First-principles data

compound  symmetry  case  functional  remark  mean outward relaxation of the nearest neighbours around the defect [Å]  maximum host-atom displacement [Å]
BaLaTe2  R3m  neutral La-on-Ba antisite, 28-atom cell  r²SCAN  -  -0.100  0.112
cubic Na16Ba6N  Im-3m  neutral V_{Na} center (8-fold site), 46 atoms per supercell  r²SCAN  -  -0.064  0.148
monoclinic Mo3Re2S10  Cm  neutral V_{Mo} center (site 1 of 3), 30 atoms per supercell  r2SCAN+D3(BJ)  -  0.018  0.296
half-Heusler NbCoGe  -  neutral V_{Ge} center, 48 atoms per supercell  r²SCAN  -  0.024  0.036
monoclinic ZrTi2NiSi4  Pm  neutral V_{Zr} center, 32 atoms per supercell  r²SCAN  -  -0.145  1.267
Mg14AgIn  P4/mmm  neutral Mg vacancy (site 3 of 5), 32-atom cell  r²SCAN  -  -0.034  0.137
tetragonal La2ZrRh4Sb3  P-4m2  neutral V_{La} center, 30 atoms per supercell  r²SCAN  -  -0.011  0.115
tetragonal NbWMo14  P4/mmm  neutral V_{Mo} center (site 5 of 5), 32 atoms per supercell  r²SCAN  -  -0.019  0.066
tetragonal Hf2GaBi3  P-4m2  neutral V_{Bi} center (5-fold site), 24 atoms per supercell  r²SCAN  -  0.103  0.132
tetragonal Y3AgGa12  P4/mmm  neutral Ag_{Y} center (site 1 of 2), 32 atoms per supercell  r²SCAN  -  -0.040  0.459
orthorhombic La5Ir2Sb  Fmmm  neutral V_{La} center (3-fold site), 32 atoms per supercell  r²SCAN  -  0.174  0.951
tetragonal La2Ni4AuSb3  P-4m2  neutral V_{Ni} center (site 1 of 3), 30 atoms per supercell  r²SCAN  -  0.016  0.093
orthorhombic TiFePd4  Cmmm  neutral V_{Pd} center (site 1 of 2), 36 atoms per supercell  r²SCAN  doubtful  -0.028  0.056
tetragonal ordered SrCu2Sn0.5Ge1.5  P-4m2  neutral V_{Sr} center, 30 atoms per supercell  r²SCAN  -  -0.031  0.089
Ta3Cr8Ga  P3m1  neutral Ta vacancy (next to 12 Cr, 3 Ga and 1 Ta), 36-atom cell  r²SCAN  -  -0.013  0.032
triclinic Sc6GeAs2Te3  P-1  neutral V_{Sc} center (next to 3 As and 3 Te), 36 atoms per supercell  r²SCAN  -  0.020  0.065
tetragonal TiPt12In3  P4/mmm  neutral V_{In} center (site 2 of 2), 32 atoms per supercell  r²SCAN  -  -0.061  0.124
trigonal ScRu3Sn2  P-3m1  neutral V_{Sn} center (site 2 of 3), 36 atoms per supercell  r²SCAN  -  0.043  0.098
orthorhombic Co5Ge  Cmmm  neutral V_{Co} center (site 1 of 3), 36 atoms per supercell  r²SCAN  -  -0.020  0.083
tetragonal Rh2PtSn  P4/mmm  neutral V_{Sn} center, 32 atoms per supercell  r²SCAN  -  -0.044  0.066
triclinic ordered ZnS0.5Se0.5  P1  neutral V_{S} center (site 3 of 3), 36 atoms per supercell  r²SCAN  -  -0.225  0.642
tetragonal Ni5Ga2Si  I4/mmm  neutral Si_{Ni} center (next to 8 Ni and 4 Si), 32 atoms per supercell  r²SCAN  -  -0.014  0.143
Sc3AuO6  P-1  neutral Au-on-Sc antisite (6-fold site), 30-atom cell  HSE  -  0.101  0.500
KLuO2  R-3m  neutral Lu vacancy, 28-atom cell  r²SCAN  -  0.320  0.326
monoclinic ordered BeHg0.5Zn0.5S2  Cm  neutral Zn_{Be} center (site 1 of 2), 32 atoms per supercell  HSE  -  0.178  0.181
tetragonal PbCdZn6Se8  P-42m  neutral V_{Zn} center (site 2 of 3), 32 atoms per supercell  r²SCAN  -  -0.059  0.253
tetragonal ScHfTaO6  P42nm  neutral V_{Hf} center, 36 atoms per supercell  r²SCAN  -  0.210  0.718
NbNi2Al  P63/mmc  neutral Ni-on-Nb antisite, 32-atom cell  r²SCAN  -  0.032  0.140
rhombohedral Y2Sc4AlN7  R-3m  neutral V_{Y} center, 42 atoms per supercell  r²SCAN  -  0.165  0.175
tetragonal Ra2ZrO4  I4/mmm  neutral V_{Ra} center, 35 atoms per supercell  r²SCAN  -  0.163  0.261
HfGe2SiO8  C2/m  neutral Si-on-Ge antisite, 24-atom cell  HSE  -  -0.065  0.087
rhombohedral CrRuFeGe  R3m  neutral V_{Cr} center, 32 atoms per supercell  GGA-PBEsol  -  0.044  0.060